a mean-field microkinetic model on rev-vdW-DF2 (worse than guessing on published processes) gives Rh thermal ALD on Rh(111) with RhF6 as the precursor and HCOOH as the co-reactant (doses: 10 Pa for 2 s then 100 Pa for 10 s, with 5 s purges) (remark: this model missed its lab check; saturation is unsure, as dense layers rebuild the surface; the precursor may go on decomposing, so the real window may end far lower; the film may be impure; by-products leave only because the model's crowding weakens their binding; the window has gaps; near this end, may be a numerical spike; near this end, the outcome rests on a by-product's vapour pressure, which is very unsure) a lowest temperature of the ALD window (scanned from 50 to 400 °C) of 125 °C.